a (100)-oriented RhRuSrP₂ surface in I4̄m2 (5.9 Å thick) was studied in DFT-PBEsol, where its DOS near E_F (about ±0.2 eV) equals 0.704 states/eV per atom.
Within rev-vdW-DF2, a (112̄0)-oriented BiInAu surface in P6₃mc (6.7 Å thick) (remark: doubtful: it includes the strain energy of another functional's geometry) is found to have a surface formation energy of 0.6 J m⁻².
The point defect Ge_Al (next to 6 Al, 1 Cu, 1 Pt and 4 W) in Al₁₀CuPtW₄ in Fmmm (1 out of 20) was studied in r2SCAN+SOC, where its DOS near E_F (about ±0.4 eV) equals 0.245 states/eV per atom.
a (010)-oriented Ni₅Mg surface in Cmmm (10.7 Å thick) was studied in DFT-PBEsol, where its work function equals 4.9 eV.
Within hybrid DFT (HSE06), the point defect W_Sn in SnPd₂ in Pnma (1 out of 8) is found to have a ΔE_sub of 3.6 eV.
The point defect Cuᵢ⁰ in AlBaGeF in P4/nmm (32 atoms per supercell) was studied in r2SCANh, where its calculated energy gap between occupied and unoccupied states equals 0.000 eV.
Within hybrid DFT (HSE06), the point defect Va_Ni⁰ in Al₂CuNiRu₂ in P4mm (24-atom simulation cell, with respect to the elemental phases) (remark: doubtful: it includes the strain energy of another functional's geometry) is found to have a defect formation energy of 1.3 eV.
Within DFT (LDA), Ti₃TaC₄ in Pm3̄m is found to have a DOS near E_F (about ±0.4 eV) of 0.267 states/eV per atom.
Within r2SCAN+rVV10, a (110)-oriented Ga₂FeY₈ surface in C2/m (14.3 Å thick) is found to have a calculated bandgap of 0.0 eV.
Within PET-OMat-S (machine-learned potential), CdBeSi₂P₄ in Ama2 is found to have a formation energy of -0.2 eV per atom.
The point defect Xeᵢ⁰ in RuLiF₆ in P312 (24 atoms per supercell) was studied in hybrid DFT (HSE06), where its calculated energy gap between occupied and unoccupied states equals 1.783 eV, its total spin moment per cell equals 7 μB and its largest single-site spin moment (m_max) equals 2.255 μB.
ordered Mg₁.₅Zn₀.₅Au in P4/mmm was studied in DFT-PBEsol, where its mean atomic volume equals 17 Å^3/atom.
Within HSEsol, GaCoSc₂ in Fm3̄m (remark: not the ground state) is found to have a DOS near E_F (about ±0.4 eV) of 0.360 states/eV per atom, a DOS spin polarization near E_F of 1.09 % and a largest single-site spin moment (m_max) of 1.885 μB.
Within LAK, a (100)-oriented VLiF₆ surface in C2/m (11.3 Å thick) is found to have an ionization potential of 10.3 eV.
Within DFT (r2SCAN), ordered InP₀.₁₂₅As₀.₇₅Sb₀.₁₂₅ in Cm is found to have a lattice parameter along the a axis of 29.47 angstrom, a cell length b of 4.329 angstrom and a c-axis lattice parameter of 7.513 angstrom.
Within DFT-PBEsol, a (100)-oriented PbCs₂Cl₂At₂ surface in I4/mmm (11.3 Å thick) is found to have an electron affinity (EA) of 2.8 eV.